DFT results

crystal & theory & formation energy [eV/atom] & measured \\
\hline
cubic Li2S & BEEF-vdW & -1.4 & formation enthalpy -446 kJ/mol (298 K) \\